Simulation summary

With SevenNet-0+D3(BJ) (machine-learned potential), we obtain for a neutral Si-on-Ge antisite defect in ordered Sn$_{0.5}$Ge$_{2}$Si$_{0.5}$N$_{4}$ (space group F-43m, cubic) (28-atom cell, from the pure elements) a formation energy of -2.03 eV. Calculations on the (110) surface of Mg$_{4}$AgIn$_{5}$ (space group P4/mmm, tetragonal) (6.8 Å film) with DFT (LDA) (remark: doubtful: it includes the strain energy of another functional's geometry) yield a surface energy of 0.81 J/m2. With r²SCAN+SOC, we obtain for the (10-10) surface of Sc$_{4}$RuZnGa$_{2}$ (space group R-3m, rhombohedral) (4.0 Å film) (remark: doubtful: it includes the strain energy of another functional's geometry) a surface energy of 1.59 J/m2. Calculations on a substitutional Sc impurity at the Ba site in Ruddlesden-Popper dibarium stannate (space group I4/mmm, tetragonal) (1 in 10) with DFT-PBEsol yield a substitution energy of 1.02 eV. Calculations on a 2D sheet of ordered SnSSe$_{0.5}$Te$_{0.5}$ (space group Pm, monoclinic) (1 layer) with r²SCAN+rVV10 (remark: doubtful: it includes the strain energy of another functional's geometry) yield a formation energy of -0.31 eV/atom. Calculations on a neutral As vacancy in ordered Ga$_{0.25}$Al$_{0.75}$As (space group I-42m, tetragonal) (32-atom cell) with DFT-PBEsol (remark: doubtful) yield a calculated widest gap near the Fermi level of 0.390 eV. Experiment gives undoped Ga0.25Al0.75As (alloy, F-43m) a band gap of 2.0 eV (300 K, indirect, Schottky barrier photoresponse). Calculations on the (100) surface of CdHg$_{2}$S$_{3}$ (space group Imm2, orthorhombic) (6.2 Å film) with DFT-PBEsol yield an ionization potential of 5.63 eV. With DFT-r2SCAN, we obtain for YPt$_{2}$Al (space group P6$_{3}$/mmc, hexagonal) a volume of 18.6 Å³/atom. With DFT-PBEsol, we obtain for the (10-10) surface of Pb$_{2}$CdSe$_{3}$ (space group P-3m1, trigonal) (3.6 Å film) a surface energy of 0.46 J/m2. With PBEsol+DMFT, we obtain for Ba3Ta2TiO9 (space group P-3m1) a largest lasting moment of a d shell in the paramagnet of 0.391 μB, a largest instantaneous moment of a d shell of 1.369 μB and a mass enhancement of the quasiparticles of 1.355. Calculations on Mg$_{2}$Zn$_{5}$FeSe$_{4}$Te$_{4}$ (space group P3m1, trigonal) (far pair) with DFT-r2SCAN (remark: doubtful: the cells may differ in a second way, such as a distortion that only some of them made, so their differences needn't come from the stated change) yield an interaction energy of the pair (negative for attraction) of -0.103 eV. With DFT (LDA), we obtain for the (100) surface of La$_{3}$Mn$_{2}$N$_{5}$ (space group Immm, orthorhombic) (5.4 Å film) (remark: not the ground state) a magnetic moment of 0.40 μB/atom. With DFT-r2SCAN, we obtain for ordered SrCaSi$_{0.25}$Ge$_{0.75}$ (space group I4mm, tetragonal) a density of 3.315 g/cm³, a mean distance to the nearest neighbour of 3.070 Å, a lattice constant a of 7.001 Å, a lattice constant c of 15.47 Å, a mean distance from Ge to its 5 nearest neighbours of 3.059 Å and a mean distance from Si to its 5 nearest neighbours of 3.055 Å. Calculations on the (0001) surface of NbNi$_{3}$ (space group P6$_{3}$/mmc, hexagonal) (8.5 Å film) with MS-PBEl (remark: doubtful: it includes the strain energy of another functional's geometry) yield a surface energy of 2.27 J/m2. Calculations on Ge substituting for Sb (6-fold site) in Sb4Te3 (space group R-3m) (1 in 28) with DFT-r2SCAN yield a lattice constant a of 4.296 Å, a lattice constant c of 43.50 Å, a mean distance from the doped site to its 6 nearest neighbours of 3.039 Å and a change in volume per atom of -0.717 %. Calculations on L10 NiFe (space group P4/mmm) with DFT-r2SCAN yield a density of states within about 0.4 eV of the Fermi level of 0.613 states/eV per atom, a spin polarisation near the Fermi level of -58.10 % and a largest spin moment on one atom of 2.956 μB. Experiment gives Fe0.5Ni0.5 (alloy, Fm-3m) an ordered moment of 2.54 μB (single crystal, for Fe, 300 K, disordered, neutron scattering).